{"formula": "(010)-oriented Ga2GeSiO7 surface", "sg": "Cm, #8", "case": "4.1 Å thick", "xc": "GGA-PBE", "electron affinity (EA) [eV]": 5.54}
{"formula": "H2Al2SO3", "case": "sheet", "xc": "GGA-PBEsol", "remark": "doubtful", "electron affinity (EA) [eV]": 1.24}
{"formula": "BN", "case": "sheet, under +1.6% of biaxial strain in its plane", "xc": "DFT-LDA", "electron affinity (EA) [eV]": 1.79}
{"formula": "(11-20)-oriented ordered LiTa0.5Nb0.5O3 surface", "sg": "R-3, #148", "case": "10.4 Å thick", "xc": "revPBE", "remark": "doubtful: the cells may differ in a second way, such as a distortion that only some of them made, so their differences needn't come from the stated change", "electron affinity (EA) [eV]": 3.35}
{"formula": "Al2Si2O7", "case": "thin film exposing the (001) face, roughly 9 angstroms thick, using the ordered phase's crystallographic axes, outermost aluminum atoms replaced by scandium", "xc": "HSE", "electron affinity (EA) [eV]": 1.17}
{"formula": "Sb2STe2", "sg": "R3m, #160", "case": "nanosheet, 2 ML", "xc": "r²SCAN+D3(BJ)", "remark": "doubtful", "electron affinity (EA) [eV]": 3.84}
{"formula": "(110)-oriented CsRbFCl surface", "sg": "P4mm, #99", "case": "9.5 Å thick", "xc": "HSE03", "electron affinity (EA) [eV]": 1.06}
{"formula": "(010)-oriented orthorhombic calcium fluoride surface", "case": "5.3 Å thick", "xc": "DFT-LDA", "electron affinity (EA) [eV]": 1.43}
{"formula": "GeSe2 (germanium diselenide)", "sg": "I-42d, #122", "case": "(110) face, 10.7 Å thick", "xc": "GGA-PBE", "electron affinity (EA) [eV]": 4.71}
{"formula": "(110)-oriented zinc-blende aluminum phosphide surface", "case": "15.5 Å thick", "xc": "r²SCAN+D3(BJ)", "electron affinity (EA) [eV]": 4.47}
{"formula": "GeSi3", "sg": "C2/m", "case": "(001) surface, 13.4 Å film, hydrogen-capped", "xc": "vdW-DF-cx", "electron affinity (EA) [eV]": 3.84}
{"formula": "KBiS2", "sg": "R-3m", "case": "(10-10) surface, 3.6 Å film", "xc": "r²SCAN", "electron affinity (EA) [eV]": 3.89}